Simulation summary

β-Si3N4(0001) with surface densities of 6.0 NH2/nm² and 6.0 NH/nm², etch step (*N)2(*NH)Si(NH2) + HF(g) + H2O(g) → (*N)2SiF(NH2)···*NH2 + H2O(g) (HF adding across the Si-N back bond (to *NH), with H2O as the proton's relay), 1.50 nm² cell | HSE06-D3(BJ)//r2SCAN+rVV10 (remark: not checked against measurements) | E_coads of both molecules before reaction (negative if bound): -1.37 eV | energy of reaction between the separated reactants and the separated products: 0.61 eV | minimum ΔE_rxn over the sites sampled (separated reactants → separated products): 0.38 eV | reaction energy from the separated reactants to the adsorbed products, before desorption: -0.07 eV
Ge(111), with one H on each top Ge atom, etch step (*Ge)GeH2Cl + HF(g) + H2O(g) → *GeH + GeH2ClF(g) + H2O(g) (HF breaking the last Ge-Ge back bond, with H2O as the proton's relay), 1.25 nm² cell | rev-vdW-DF2//r2SCAN+rVV10 (remark: not checked against measurements) | E_coads (both molecules before reaction, negative when bound): -0.78 eV | net energy change from isolated reactants to isolated products: 0.15 eV | reaction energy from separated reactants to adsorbed products: -0.34 eV | desorption energy E_des of both gas-phase products: 0.49 eV